Simulation summary

Within vdW-DF-cx, Ni5GaSe2 (I4/mmm) (-2% biaxial strain in the (001) plane) is found to have a density of electronic states g(E) within roughly 0.2 eV on either side of the Fermi level of 0.490 states/eV per atom.
Within TPSS, MoP2 (Cmc21) is found to have a density of electronic states g(E) within roughly 0.2 eV on either side of the Fermi level of 0.171 states/eV per atom.
Al5Ag4Ni (P3m1) ((0001)-plane biaxial strain: -2%) was studied in v2-sregTM, where its density of electronic states g(E) within roughly 0.2 eV on either side of the Fermi level equals 0.368 states/eV per atom.
Ga7Ti (Fm-3m) ((001)-plane biaxial strain: +1%) was studied in HSEsol, where its density of electronic states g(E) within roughly 0.2 eV on either side of the Fermi level equals 0.467 states/eV per atom, its strain energy per atom equals 1.320 meV/atom and its average in-plane stress (tensile positive) equals 1.218 GPa.
Within LDA, Co3MoSi5 (P3m1) (lattice parameters set to MoPt3Si5 values) (remark: doubtful: a control may not isolate what it is meant to, or may not be quite as described) is found to have a density of electronic states g(E) within roughly 0.2 eV on either side of the Fermi level of 0.476 states/eV per atom.
Within r2SCAN, BaMgNi5P2 (P4/mmm) (+1% uniaxial strain along [110]) is found to have a density of electronic states g(E) within roughly 0.2 eV on either side of the Fermi level of 0.622 states/eV per atom, a strain energy per atom of 0.015 meV/atom and an applied uniaxial stress (σ > 0 for tension) of 0.150 GPa.
CdTe (Pm-3m) was studied in r2SCAN, where its density of electronic states g(E) within roughly 0.2 eV on either side of the Fermi level equals 0.773 states/eV per atom and its Fermi velocity averaged over the Fermi surface equals 7.104 10⁵ m/s.
AlNi7 (Fm-3m) was studied in PBEsol, where its density of electronic states g(E) within roughly 0.2 eV on either side of the Fermi level equals 1.332 states/eV per atom, its DOS spin polarization near E_F equals -58.37 %, its isotropic shear modulus μ (Hill approximation) equals 98.09 GPa, its E_Hill equals 255.7 GPa, its C11 equals 291.7 GPa and its C12 equals 179.3 GPa.
Ni2Se3 (R-3m) was studied in r2SCAN+rVV10, where its density of electronic states g(E) within roughly 0.2 eV on either side of the Fermi level equals 0.601 states/eV per atom.
Within PBEsol, Co3Ni2 (P4/mmm) (+1.5% biaxial strain in the (110) plane) is found to have a density of electronic states g(E) within roughly 0.2 eV on either side of the Fermi level of 1.110 states/eV per atom, a DOS spin polarization near E_F of -72.36 %, a highest spin moment of any atom of 1.732 μB, a strain energy per atom of 3.891 meV/atom and an average in-plane stress (tensile positive) of 3.917 GPa.
Within LDA, Mg2PbHgTe4 (C2/m) is found to have a density of electronic states g(E) within roughly 0.2 eV on either side of the Fermi level of 0.231 states/eV per atom.
MoLi2F6 (P312) ((0001)-plane biaxial strain: -1%) was studied in WC, where its density of electronic states g(E) within roughly 0.2 eV on either side of the Fermi level equals 0.860 states/eV per atom, its DOS spin polarization near E_F equals 100 %, its highest spin moment of any atom equals 1.555 μB, its strain energy per atom equals 0.650 meV/atom and its average in-plane stress (tensile positive) equals -0.867 GPa.